4H-silicon carbide, defect pair of an interstitial F atom and a Si vacancy, 4H polytype, charge -1, spin 1, on the hexagonal site of Si, about Cs symmetry, nucleus: C with 4 Si at 1.87 to 1.90 Å, 2.93 Å from the atom with the most spin | PBEsol on HSE06 geometries | isotropic HFCC for ¹³C: 6.72 MHz | ¹³C anisotropic hyperfine parameter b (A∥ = a + 2b): 1.32 MHz | ∫(ρ↑ − ρ↓) dV over the atom's Voronoi cell: 0.026 electrons